First-principles data

We ran r2SCAN on SiGe (F-43m) with S replacing 1.56% of the Si atoms (3.7×10²⁰ cm⁻³) (ordered alloy, periodic array of neutral dopants, at the undoped r2SCAN lattice, a competing form, site symmetry 3m) (remark: not checked against measurements) and found that its E<sub>rel</sub> vs. the preferred configuration of -43m site symmetry is 0.21 eV, its mean radius R<sub>1</sub> of the first coordination shell of S is 2.580 Å, its shortest S nearest-neighbor distance is 2.383 Å, its longest S nearest-neighbor bond length is 3.170 Å and its displacement of the S atom from its ideal lattice site is 0.98 Å.